According to LAK on r²SCAN geometries, a Zn atom (bonded to 5 O; 3.84 Å from the defect) at an O vacancy (charge 0; the missing O was bonded to 1 Ga and 3 Zn; nearest metals Zn at 1.4 Å, Ga at 1.7 Å, Zn at 1.9 Å, Zn at 2.4 Å and Zn at 3.4 Å) in amorphous Ga-Zn-O with Ga:Zn = 1:2 (remark: such values missed their lab check; a learned potential made the glass) has a ⁶⁷Zn NQCC (C_Q) of -24.0 MHz. According to HSE06 on r²SCAN geometries, a Zn atom (with a share of the trapped electrons; neighbours O at 2.01, 2.02 and 2.04 Å; nearest metal Zn at 2.45 Å; 3.51 Å from the defect) at interstitial H (charge -1; as a hydroxyl; nearest metals Zn at 2.5 Å, Zn at 2.6 Å, Zn at 2.7 Å, Zn at 2.7 Å and Zn at 2.8 Å) in amorphous In-Zn-O with In:Zn = 1:3 (remark: such values missed their lab check; a learned potential made the glass; it may ionize in a larger cell; metals trap two of the electrons, and in HSE06 such forms are almost never as stable as charge +1; includes a lasting rearrangement of the glass) has a ⁶⁷Zn NQCC (C_Q) of 19.0 MHz and a quadrupolar asymmetry parameter ηQ of 0.59. At the HSE06 on r²SCAN geometries level, a Zn atom (bonded to 4 O; to 5 O without the defect; 3.43 Å from the defect) at an O vacancy (charge +2; the missing O was bonded to 1 Ga and 3 Zn; nearest metals Zn at 2.2 Å, Ga at 2.3 Å, Zn at 2.5 Å, Zn at 2.6 Å and Ga at 3.1 Å) in amorphous In-Ga-Zn oxide (In:Ga:Zn = 1:3:6) (remark: such values missed their lab check; a learned potential made the glass; includes a lasting rearrangement of the glass) shows a ⁶⁷Zn NQCC (C_Q) of 21.3 MHz. At the r2SCAN level, a Zn atom (bonded to 4 O; 3.04 Å from the defect) at an O vacancy holding one H (charge -1; as H on metal; the missing O was bonded to 2 Ga and 1 Zn; nearest metals Ga at 1.7 Å, Ga at 2.0 Å, Zn at 2.2 Å, Ga at 3.6 Å and Ga at 3.6 Å) in amorphous Ga-Zn-O with Ga:Zn = 1:1 (remark: such values missed their lab check; a learned potential made the glass; metals trap two of the electrons) shows a ⁶⁷Zn NQCC (C_Q) of 29.5 MHz and a quadrupolar asymmetry parameter ηQ of 0.24. According to LAK on r²SCAN geometries, a Zn atom (bonded to 4 O; 3.07 Å from the defect) at interstitial H (charge -1; as a hydroxyl; nearest metals Ga at 2.4 Å, Zn at 2.5 Å, Zn at 3.1 Å, Ga at 3.1 Å and Zn at 3.2 Å) in amorphous Ga-Zn-O with Ga:Zn = 2:1 (remark: such values missed their lab check; a learned potential made the glass; it may ionize in a larger cell; metals trap two of the electrons; the sign means little, as η is near 1) has a ⁶⁷Zn NQCC (C_Q) of 23.8 MHz. According to HSE06 on r²SCAN geometries, a Zn atom (bonded to 4 O at 1.95 to 2.05 Å) in amorphous Ga-Zn-O with Ga:Zn = 1:5 (pristine, quenched model 5) (remark: such values missed their lab check; a learned potential made the glass) has a ⁶⁷Zn NQCC (C_Q) of 22.8 MHz. At the r2SCAN level, a Zn atom (bonded to 4 O; 3.02 Å from the defect) at interstitial H (charge -1; as a hydroxyl; nearest metals Zn at 2.4 Å, Zn at 2.6 Å, Zn at 2.7 Å, Zn at 2.9 Å and Zn at 3.0 Å) in amorphous In-Zn-O with In:Zn = 1:5 (remark: such values missed their lab check; a learned potential made the glass; it may ionize in a larger cell; metals trap two of the electrons, and in HSE06 such forms are almost never as stable as charge +1) shows a ⁶⁷Zn NQCC (C_Q) of 13.8 MHz and a quadrupolar asymmetry parameter ηQ of 0.20. According to r2SCAN, a Zn atom (bonded to 4 O; to 3 O without the defect; 2.56 Å from the defect) at interstitial H (charge +1; as a hydroxyl; nearest metals Zn at 2.6 Å, In at 2.6 Å, Ga at 2.6 Å, In at 2.7 Å and Zn at 2.8 Å) in InGaZnO₄ with an amorphous structure (remark: such values missed their lab check; a learned potential made the glass; includes a lasting rearrangement of the glass) has a ⁶⁷Zn NQCC (C_Q) of 18.8 MHz and a quadrupolar asymmetry parameter ηQ of 0.58. According to HSE06 on r²SCAN geometries, a Zn atom (bonded to 3 O; 3.78 Å from the defect) at an O vacancy (charge 0; the missing O was bonded to 1 Ga and 2 Zn; nearest metals Ga at 1.4 Å, Zn at 1.5 Å, Zn at 2.1 Å, Zn at 3.1 Å and In at 3.5 Å) in amorphous phase of In-Ga-Zn-O with 2:1:3 cation stoichiometry (remark: such values missed their lab check; a learned potential made the glass) has a ⁶⁷Zn NQCC (C_Q) of 52.2 MHz. According to HSE06 on r²SCAN geometries, a Zn atom (bonded to 4 O; to 3 O without the defect; 3.75 Å from the defect) at interstitial H (charge -1; as H on metal; nearest metals Zn at 1.6 Å, Zn at 1.7 Å, In at 2.8 Å, Zn at 2.8 Å and Zn at 3.3 Å) in amorphous In-Zn-O with In:Zn = 1:2 (remark: such values missed their lab check; a learned potential made the glass; usually not the lowest form at this charge) has a ⁶⁷Zn NQCC (C_Q) of -22.2 MHz. At the HSE06 on r²SCAN geometries level, a Zn atom (bonded to 5 O; 2.65 Å from the defect) at an O vacancy holding two H (charge +2; as one H on metal and a hydroxyl; the missing O was bonded to 4 Zn; nearest metals Zn at 1.9 Å, Zn at 1.9 Å, Zn at 2.0 Å, Zn at 2.0 Å and Ga at 3.6 Å) in amorphous In-Ga-Zn oxide (In:Ga:Zn = 5:1:6) (remark: such values missed their lab check; a learned potential made the glass) shows a ⁶⁷Zn NQCC (C_Q) of 15.1 MHz.